Computed values

| compound | space group | case | functional | remark | result |
|---|---|---|---|---|---|
| PrMnCo | Ima2 | -1.2% biaxial strain in the (001) plane | PBE | doubtful | near-Fermi-level density of states (DOS, window half-width ≈ 0.2 eV) 2.288 states/eV per atom |
| Al2 C1 Cd1 Si1 | P3m1 | at a pressure of 3 GPa | PW91 | doubtful | near-Fermi-level density of states (DOS, window half-width ≈ 0.2 eV) 0.382 states/eV per atom |
| tantalum monocarbide | P63/mmc | at a pressure of 10 GPa | PBEsol | - | near-Fermi-level density of states (DOS, window half-width ≈ 0.2 eV) 0.436 states/eV per atom |
| Cu1 In1 Sn1 | I4/mmm | lattice fixed to that of AgCuSn | PBE | - | near-Fermi-level density of states (DOS, window half-width ≈ 0.2 eV) 0.336 states/eV per atom |
| rutile vanadium(IV) oxide | P42/mnm | +2.4% biaxial strain parallel to (001), zero out-of-plane strain | revTPSS | - | near-Fermi-level density of states (DOS, window half-width ≈ 0.2 eV) 0.527 states/eV per atom; spin polarization near EF 99.84 %; largest single-site spin moment (m_max) 1.085 μ_B |
| As1 Ir1 | P63/mmc | - | PBEsol | - | near-Fermi-level density of states (DOS, window half-width ≈ 0.2 eV) 0.537 states/eV per atom; mean carrier speed at the Fermi energy 6.948 10⁵ m/s |
| Cd2 O1 Se1 | R-3m | - | PBEsol | - | near-Fermi-level density of states (DOS, window half-width ≈ 0.2 eV) 0.169 states/eV per atom; mean carrier speed at the Fermi energy 3.538 10⁵ m/s |
| Cr1 N3 Ta1 W1 | P3m1 | - | r2SCAN | - | near-Fermi-level density of states (DOS, window half-width ≈ 0.2 eV) 0.413 states/eV per atom; largest single-site spin moment (m_max) 2.063 μ_B |
| Au2 Ge1 | P63/mmc | - | AM05 | - | near-Fermi-level density of states (DOS, window half-width ≈ 0.2 eV) 0.283 states/eV per atom |
| Ag2CoSn | Fm-3m | - | PBEsol | doubtful | near-Fermi-level density of states (DOS, window half-width ≈ 0.2 eV) 1.292 states/eV per atom; mean carrier speed at the Fermi energy 2.267 10⁵ m/s; spin polarization near EF -75.67 % |
| Nb1 O6 Pb2 Ti1 | P4/mmm | - | PBEsol | - | near-Fermi-level density of states (DOS, window half-width ≈ 0.2 eV) 0.241 states/eV per atom |
| C1 Ge1 Si2 | Cm | strained +3.6% in shear between [010] and [001] | PBEsol | - | near-Fermi-level density of states (DOS, window half-width ≈ 0.2 eV) 0.136 states/eV per atom; energy relative to the unstrained structure 4.411 meV/atom; τ 2.589 GPa |
| barium dioxide | I41/amd | - | PBE | - | near-Fermi-level density of states (DOS, window half-width ≈ 0.2 eV) 1.822 states/eV per atom; total-energy difference E − E_I4/mmm 909.7 meV/atom |
| Al1 Cu1 Ti2 | Cmmm | +3.6% uniaxial strain parallel to [100] | SCAN | - | near-Fermi-level density of states (DOS, window half-width ≈ 0.2 eV) 1.012 states/eV per atom; mean carrier speed at the Fermi energy 2.969 10⁵ m/s |
| ZrMoS3Te | P3m1 | - | r2SCAN+rVV10 | - | near-Fermi-level density of states (DOS, window half-width ≈ 0.2 eV) 0.595 states/eV per atom |
| Al4 Ir1 Pt3 | Pm | - | MS2 | - | near-Fermi-level density of states (DOS, window half-width ≈ 0.2 eV) 0.328 states/eV per atom |